Simulation summary

IrRh2Ni2Al5 (R3m), Si_Al (next to 1 Ir, 1 Ni and 6 Rh), 20% Si by OFR2 -> density of states N(E) averaged over approximately E_F ± 0.4 eV 0.357 states/eV per atom